Simulation summary

- clean m-HfO$_2$($\bar{1}$11), C atom (in C5H7O2; bonded to 3 H and C; one of 2 alike) of reacted acetylacetone (enol) (split into C5H7O2 (on Hf) and H (on O)), coverage 0.76 per nm²: HSE06 ΔSCF on r2SCAN+rVV10 geometries (remark: not checked against measurements; other products may be lower) ΔBE(C 1s) relative to the C bonded to 3 H and C in gaseous acacH, average of 2 such atoms -0.79 eV
- SiO$_2$(101) (α-cristobalite, single SiOH: 4.9 nm⁻²), C atom (in C8H24GeO2SbSi2; bonded to 3 H and Si; one of 6 alike) of the adsorbed product of the step O-Ge(OMe)3* + Sb(SiMe3)3 → O-Ge(OMe)2(Sb(SiMe3)2)* + SiMe3(OMe) (earlier: Ge(OMe)4 binds at O-H and loses OMe as MeOH), coverage 0.61 per nm²: HSE06 ΔSCF on r2SCAN+rVV10 geometries (remark: not checked against measurements; the product may have lower forms; less sure, as electrons probably drifted into a level that the hole pulls down) core-level C 1s binding-energy shift (relative to C bonded to 3 H and Si in gaseous Sb(SiMe3)3) 0.17 eV
- clean amorphous Al$_2$O$_3$, C atom (bonded to 3 H and Ga; one of 2 alike) of intact adsorbed GaMe3, coverage 0.90 per nm²: HSE06 ΔSCF on r2SCAN+rVV10 geometries (remark: not checked against measurements; one small patch, and a learned potential made the glass; partly dissociated, with a bond stretched by over 18%; at best metastable, as a reacted form is lower) C 1s core-electron binding energy shift (ΔCEBE) from C attached to 3 H and one Ga in gaseous Me3Ga 0.12 eV